amorphous SiO2 surface bearing 4.1 OH per square nanometre, etch step (*O)SiF3 + HCl(g) → *OH + SiClF3(g) (HCl breaking the last Si-O back bond; once the site has reacted with 2 HF), at a site where one Si atom starts bonded to F at 1.57, F at 1.57, F at 1.57, O at 1.59 Å, 1.45 nm² cell / ωB97M-V//r²SCAN+rVV10 with a CCSD(T) cluster correction (remark: r2SCAN+rVV10 missed its lab check on barriers; one patch of a glass that a learned potential made; one site of one small amorphous model; the surface is metastable, as it has a lower form) / activation barrier (from the adsorbed state) 1.62 eV / transition-state energy (relative to the separated reactants) 1.13 eV / reverse barrier (from the adsorbed products) 0.72 eV
pristine (100) surface of TiN, reaction Ru(PhEt)(Et-chd) → Ru(PhEt)* + Et-chd* (Ru(PhEt)(Et-chd) = (1-ethyl-1,4-cyclohexadiene)(ethylbenzene)ruthenium) at a full inhibitor layer of bis(dimethylamino)dimethylsilane (bound by SiMe2(NMe2)2 → SiC4H12N* + C2H6N*; 1.1 per nm²), 1.78 nm² cell, gas at 10 Pa / transition-state theory on optB88-vdW//r²SCAN+rVV10 (remark: not checked against measurements; a spectator ligand has slipped on or left its metal; a structure isn't fully relaxed; from a constrained structure, not a true saddle; with estimated vibrations) / log10 of the reverse rate constant in s⁻¹ (250 °C) -12.1 / log10 of the reaction probability per collision (250 °C) -21.9
bare Mo(110), MoOCl4 adsorbed on a full inhibitor layer of acetylacetone (enol) (bound by Hacac → C5H7O2* + ½ H2; 3.3 per nm²), 1.54 nm² cell / r²SCAN+rVV10 (remark: the adsorbed precursor is ionized, so this holds only at about one per cell) / shortest distance from the molecule's O to an inhibitor's H 2.07 Å / height of the precursor's Mo above the undisturbed layer's top heavy atom 1.9 Å / net Bader charge of the adsorbed molecule -0.92 e
F transfer from adsorbed SiCl3F to the Mo/Si-terminated tetragonal MoSi2(110) surface to give SiCl3* and F* / optB88-vdW//rev-vdW-DF2 (remark: not checked against measurements) / reaction energy (each species adsorbed separately) 0.39 eV